DFT results

interstitial H in amorphous In-Zn-O with an In/Zn atomic ratio of 1/5 (number of atoms: 150, sample index: 1) was studied in HSE06 + transition-state theory with r²SCAN prefactors (remark: a learned potential made the glass; the activation energy is too high, to judge by measurements), where its log10 of the pre-exponential factor of the diffusion coefficient in cm²/s, q = +1, from 100 to 400 °C equals -0.8.